In the lab, Fe(SO4)(OH) (Pnma) shows an ordered moment of 4.55 μB (for Fe, 4.2 K, neutron powder diffraction). When Fe(SO4)(OH) (P-1) is calculated with r²SCAN+U+rVV10, the largest atomic moment is 4.03 μB, the magnetisation is 0.00 T and the lead of parallel spins over the best other order is -70.9 meV per magnetic atom. We ran DFT-r2SCAN on trigonal La₄Ni₃Ir (P3̄m1, #164) and found that its largest atomic moment is 0.42 μB, its magnetisation is 0.00 T and its size of the spin polarisation at Fermi level is 2 %. When tetragonal Y₄V₃SiO₁₆ (P4̄m2, #115) is calculated with r²SCAN+U (remark: the magnetic order is undecided), the largest atomic moment is 0.18 μB, the magnetisation is 0.04 T and the lead of parallel spins over the best other order is 0.0 meV per magnetic atom. In experiments on Co2Fe0.5Mn0.5Si (alloy, Heusler, Fm-3m), the saturation moment per atom is 1.38 μB (epitaxial film, SQUID magnetometry). We ran DFT-r2SCAN on tetragonal MnFeCo₄Si₂ (P4/mmm, #123) and found that its largest atomic moment is 3.23 μB, its magnetisation is 1.47 T, its size of the spin polarisation at Fermi level is 100 % and its lead of parallel spins over the best other order is 135 meV per magnetic atom. When MgCo10Zn4Si5 (P4/m) is calculated with DFT-r2SCAN (remark: the magnetic order is undecided), the largest atomic moment is 0.65 μB, the magnetisation is 0.00 T, the size of the spin polarisation at Fermi level is 0.00 % and the lead of parallel spins over the best other order is -15 meV per magnetic atom. We ran r²SCAN+rVV10 on hexagonal TaSi₂N₄ (P6̄m2, #187) (remark: the magnetic order is undecided) and found that its largest atomic moment is 0.29 μB, its magnetisation is 0.13 T, its size of the spin polarisation at Fermi level is 74 % and its lead of parallel spins over the best other order is 0.1 meV per magnetic atom. Measurements on BaFe2As2 (I4/mmm) find an ordered moment of 0.87 μB (for Fe). When tetragonal BaFe₂As₂ (Ba122) (I4/mmm, #139) is calculated with DFT-r2SCAN, the largest atomic moment is 2.91 μB, the magnetisation is 0.00 T, the size of the spin polarisation at Fermi level is 0.00 % and the lead of parallel spins over the best other order is -279 meV per magnetic atom. When cubic Mg₂₆TiO₂₇ (Fm3̄m, #225) is calculated with DFT-r2SCAN (remark: the magnetic order is undecided), the largest atomic moment is 1.32 μB, the magnetisation is 0.05 T and the lead of parallel spins over the best other order is 0.0 meV per magnetic atom. When Ba2La2As3 (R-3m) is calculated with r²SCAN+rVV10 (remark: the magnetic order is undecided), the largest atomic moment is 0.05 μB, the magnetisation is 0.04 T and the size of the spin polarisation at Fermi level is 20 %. We ran DFT-r2SCAN on trigonal Sc₃Ti₃C₄ (P3̄m1, #164) (remark: the magnetic order is undecided) and found that its largest atomic moment is 0.05 μB, its magnetisation is 0.02 T and its size of the spin polarisation at Fermi level is 2 %. When rhombohedral MnFe₂NiAl₄ (R3̄m, #166) is calculated with DFT-r2SCAN, the largest atomic moment is 3.16 μB, the magnetisation is 0.00 T, the size of the spin polarisation at Fermi level is 0.00 % and the lead of parallel spins over the best other order is -51 meV per magnetic atom. When monoclinic Mg₃Mo₃O₈ (P2₁, #4) is calculated with r²SCAN+U, the largest atomic moment is 1.69 μB, the magnetisation is 0.00 T and the lead of parallel spins over the best other order is -131 meV per magnetic atom. When hexagonal V₆MoSe₁₄ (P6₃/m, #176) is calculated with r²SCAN+D4, the largest atomic moment is 1.03 μB, the magnetisation is 0.00 T and the lead of parallel spins over the best other order is -2 meV per magnetic atom. When trigonal Gd₂IrO₆ (P321, #150) is calculated with DFT-r2SCAN, the largest atomic moment is 6.86 μB, the magnetisation is 0.00 T and the lead of parallel spins over the best other order is -15 meV per magnetic atom. We ran DFT-r2SCAN on orthorhombic Pb₁₂Ti₁₁RuO₃₅F (Fmm2, #42) (remark: the magnetic order is undecided) and found that its largest atomic moment is 0.58 μB, its magnetisation is 0.01 T and its lead of parallel spins over the best other order is 0.0 meV per magnetic atom. We ran DFT-r2SCAN on orthorhombic YCoAl (Pnma, #62) and found that its largest atomic moment is 0.95 μB, its magnetisation is 0.00 T, its size of the spin polarisation at Fermi level is 0.00 % and its lead of parallel spins over the best other order is -25 meV per magnetic atom.